Calculated properties

According to r2SCAN+rVV10 with HSE06 band edges, P-3m1 PdTe2(0001) deposited on Pm-3m BaSnO3(100) (remark: this method failed a lab check: a barrier's change between two metals on one substrate) has an n-type barrier height of 0.761 eV and a p-type barrier height of 1.82 eV. At the r2SCAN+rVV10 with HSE06 band edges level, Fm-3m Cu(111) on Fm-3m CeO2(111) (remark: this method failed a lab check: a barrier's change between two metals on one substrate) shows an n-type barrier height of 0.764 eV and a p-type barrier height of 2.71 eV. According to r2SCAN with HSE06 band edges, the ZnS(110)/HfSi2 interface (remark: this method failed a lab check: a barrier's change between two contacts on one III–V crystal; this method failed a lab check: a barrier's change between two nitrides or other such compounds on Si or Ge) has an n-type barrier height of 1.15 eV and a p-type barrier height of 2.21 eV. According to r2SCAN+rVV10 with HSE06 band edges, Fm-3m Al(100) on Cmcm Sr3Sn2O7(100) (remark: this method failed a lab check: a barrier's change between two metals on one substrate) has an n-type barrier height of -0.253 eV and a p-type barrier height of 4.38 eV. According to r2SCAN+rVV10 with HSE06 band edges, ML α-In2Se3 (tetrahedral In down) in contact with PdBi2 (remark: this method failed a lab check: a barrier's change between two contacts, against spectra) has an n-type barrier height of 0.158 eV and a p-type barrier height of 1.38 eV. At the r2SCAN+rVV10 with HSE06 band edges level, R-3c Ni3C(01-12) deposited on Fm-3m SrS(100) (remark: this method failed a lab check: a barrier's change between two metals on one substrate) shows an n-type barrier height of 0.876 eV and a p-type barrier height of 2.54 eV. At the r2SCAN+rVV10 with HSE06 band edges level, Fm-3m Pt(110) deposited on P21/c LaTaO4(100) (remark: this method failed a lab check: a barrier's change between two metals on one substrate) shows an n-type barrier height of 1.42 eV and a p-type barrier height of 3.58 eV. At the r2SCAN+rVV10 with HSE06 band edges level, Fm-3m TiC(100) deposited on Fm-3m Li3Sb(100) (remark: this method failed a lab check: a barrier's change between two metals on one substrate) shows an n-type barrier height of 1.05 eV and a p-type barrier height of -0.0183 eV. According to r2SCAN with hybrid band edges, amorphous Si0.7Al0.3O1.85 on GaN (remark: a learned potential made the glass; this method failed a lab check: barrier for electrons) has an electron tunneling barrier of 4.00 eV. At the r2SCAN+rVV10 with HSE06 band edges level, P6/mmm LaZn5(0001) deposited on F-43m InSb(111)A (remark: this method failed a lab check: a barrier's change between two metals on one substrate) shows an n-type barrier height of 0.105 eV and a p-type barrier height of -0.0158 eV. According to r2SCAN+rVV10 with HSE06 band edges, Fm-3m TaN(100) on R-3c Al2O3(01-12) (remark: this method failed a lab check: a barrier's change between two metals on one substrate) has an n-type barrier height of 3.72 eV and a p-type barrier height of 4.47 eV. At the r2SCAN+rVV10 with HSE06 band edges level, Fm-3m Pd(100) deposited on Fm-3m SrO(100) (remark: this method failed a lab check: a barrier's change between two metals on one substrate) shows an n-type barrier height of 2.45 eV and a p-type barrier height of 2.32 eV.